Calculated properties

formula; space group; theory; result
Mg2InTi3S8; R-3m, no. 166; r²SCAN; largest spin moment within a sphere 0.77 μB
Nb3CoN; Cmcm, no. 63; r²SCAN; largest spin moment within a sphere 1.46 μB
Hg4MnSe5; I-4; r²SCAN+rVV10; largest spin moment within a sphere 4.24 μB
W5MnIr6; Immm, no. 71; r²SCAN; largest spin moment within a sphere 3.41 μB
MgNi3(P2O7)2; P2_1/c, no. 14; r²SCAN+U; "largest spin moment within a sphere 1.73 μB; mean spin splitting in the top 1 eV of filled states 0.016 eV; mean spin splitting in the bottom 1 eV of empty states 0.003 eV; best other order less best altermagnet 0.4 meV per magnetic atom"
Ba4ScIr3O12; R-3m, no. 166; r²SCAN; largest spin moment within a sphere 0.45 μB
Gd2SeCl4; C2/c, no. 15; r²SCAN; "largest spin moment within a sphere 6.97 μB; best other order less best altermagnet 0.0 meV per magnetic atom"
SrCa2IrO5; Immm, no. 71; r²SCAN; largest spin moment within a sphere 0.27 μB
GeVO4; Cmmm, no. 65; r²SCAN+U; largest spin moment within a sphere 0.79 μB
CrGeS3; P21/m; r²SCAN+rVV10; largest spin moment within a sphere 2.71 μB
ZnOs2O6; P4_2/mnm, no. 136; r²SCAN; "largest spin moment within a sphere 1.02 μB; best other order less best altermagnet -27 meV per magnetic atom"
Y5Co2O12; P1, no. 1; r²SCAN+U; largest spin moment within a sphere 1.50 μB
NbMnRh2; Pmmn; r²SCAN; largest spin moment within a sphere 3.81 μB
BaCr2Nb2O11; C2, no. 5; r²SCAN+U; "largest spin moment within a sphere 0.72 μB; best other order less best altermagnet -3.4 meV per magnetic atom"
Ce2Ti2SiO9; C2/m, no. 12; r²SCAN+U; largest spin moment within a sphere 0.94 μB
Mn2IrGe; P4/mmm; r²SCAN; "largest spin moment within a sphere 3.69 μB; best other order less best altermagnet -110 meV per magnetic atom"